Calculated properties

compound, symmetry, case, method, remark, result
rutile TiO2 with 1 Lu for Ti and 1 interstitial H in 16 formula units, -, "lowest arrangement found, stress-free, space group P1, the ideal rutile cell's axes a ≤ b", DFT (LDA), "the same calculation in r2SCAN+rVV10 missed its lab check; the rutile cell can't hold a distortion that may lower it; the cell is polar, so this may be a frozen ferroelectric's response; undoped rutile TiO2 comes out much too soft", soft-mode frequency along the a axis 151 cm⁻¹; frequency of the b-polarised soft phonon 64 cm⁻¹; soft TO mode frequency for E ∥ c 66 cm⁻¹; soft-mode dielectric strength normalised to the sum over all polar phonons (E ∥ a) 0.37; soft-mode dielectric strength normalised to the sum over all polar phonons (E ∥ b) 0.11; relative contribution of the soft mode to the lattice dielectric constant along c 0.14
"hydroxylated α-Al2O3(0001), with 5.1 terminal OH and 5.1 bridging OH per nm²", -, "Si atom (in ClH2Si; bonded to 2 H and Cl, and to O of the surface) of reacted SiH2Cl2 (split into ClH3OSi (with OH from the slab, with no bond to the surface) and Cl (on Al)), coverage 0.73 per nm²", HSE06 ΔSCF on r2SCAN+rVV10 geometries, not checked against measurements; other products may be lower, Si 2p3/2 binding energy minus that of Si coordinated by 2 H and 2 Cl in gas-phase SiH2Cl2 -1.38 eV
ScAl, "Pm-3m, #221", "substitutional Ga on the Sc site, rich limits set by the pure elements or spontaneous vacancies, ignoring other compounds", optB86b-vdW on r2SCAN geometries, not checked against measurements, "solution energy of Ga under Sc-rich conditions, relative to bulk Ga 1.06 eV; solution energy of Ga under Al-rich conditions, relative to bulk Ga 0.11 eV"
the (21-31) twin boundary in hcp Hf, -, -, PBEsol + Landauer transport, the same calculation in r2SCAN missed its lab check; may depend on the cell's size, "ASR (area-specific resistance) 2.85 fΩ m²; ⟨R⟩, average electron reflection probability 60.0 %; Landauer G/A 0.2106 ×10¹⁵ S/m²"
a single Bi adatom at a close-packed step of Ag(100), -, -, transition-state theory on PBEsol with r2SCAN+rVV10's prefactor, "the same calculation in r2SCAN+rVV10 missed its lab check on barriers; the prefactor is assumed, and may be tenfold off", "interlayer mass-transport rate per path, exchange mechanism, downward, at 25 °C 1000 s⁻¹; interlayer mass-transport rate per path, exchange mechanism, downward, at 100 °C 71000 s⁻¹; interlayer mass-transport rate per path, exchange mechanism, downward, at 250 °C 9.1e+06 s⁻¹; interlayer mass-transport rate per path, exchange mechanism, downward, at 400 °C 1.3e+08 s⁻¹"
"hydroxylated m-HfO2(-111) (2.3 terminal OH nm⁻², 2.3 bridging OH nm⁻²)", -, "reaction O-H* + Cu(dmap)2 → O-Cu(dmap)* + Hdmap (first ligand exchange; dmap = 1-dimethylamino-2-propoxo), 1.31 nm² cell", RPBE//r2SCAN+rVV10, not checked against measurements, "adsorption energy before reaction (negative if bound) 0.57 eV; E(separated products) − E(separated reactants) 0.36 eV; reaction energy for the lowest-energy site found, between separated reactants and separated products -0.22 eV; reaction energy ΔE, separated reactants → adsorbed products (before desorption) 0.22 eV; E_des of the gaseous product 0.14 eV"
LiF(100), -, "ligand transfer F* + SiH2Cl2 → Cl* + SiH2FCl, which hands Cl to a top Li atom (originally bonded to 5 F), 1.18 nm² cell", RPBE//r2SCAN+rVV10, not checked against measurements, "adsorption energy before reaction (negative if bound) 0.20 eV; energy of reaction between the separated reactants and the separated products 0.07 eV; reaction energy before product desorption, relative to the separated reactants 0.24 eV; desorption energy (E_des) of the gas-phase product -0.16 eV"
α-cristobalite SiO2(101) with 4.9 single silanols per nm², -, "C atom (in C5O5W; bonded to O and W; C-O 1.15 Å, C-W 1.96 Å) of the adsorbed product of the step W(CO)6 → W(CO)5* + CO, coverage 0.61 per nm²", r2SCAN ΔSCF on r2SCAN+rVV10 geometries, "its lab check passed, but had no case like this; the product may have lower forms", "C 1s BE (vs. E_vac of the adsorbate-free surface, one-point calibration to experiment) 291.77 eV"
gaseous SeH(vinyl), -, name: hydrido(vinyl)selenium, G0W0@ωB97X-D3(BJ)//ωB97X-D3(BJ), -, "binding energy of occupied level 7, counted from the highest, with levels of like energy grouped 19.1 eV"
3C-SiC, "F-43m, #216", "substitutional Ge on the C site, neutral", PBEsol (partly with r2SCAN force constants) + T-matrix, not checked against measurements, "minimum resonant phonon-scattering frequency, sharp or broad, from the phase shifts δ(ω) 4.9 THz"
C, Fd-3m, "interstitial C, net spin 1 μB at charge -1 and 0 μB at charge -2, in a metastable form at charge -2", HISS, one charge would lose its carrier to a band; this method missed its lab check, (−/2−) thermodynamic transition level above the valence band edge 6.06 eV; (−/2−) thermodynamic transition level below the conduction band edge -0.04 eV
amorphous oxide of In and Zn in the atomic ratio 5:1, -, "Zn atom (bonded to 4 O; 3.48 Å from the defect) at an O vacancy holding one H (charge +1; as H on metal; the missing O was bonded to 3 In and 1 Zn; nearest metals In at 1.8 Å, In at 2.0 Å, Zn at 2.2 Å, In at 2.4 Å and In at 3.4 Å)", LAK on r2SCAN geometries, such values missed their lab check; a learned potential made the glass; includes a lasting rearrangement of the glass, ⁶⁷Zn C_Q -23.9 MHz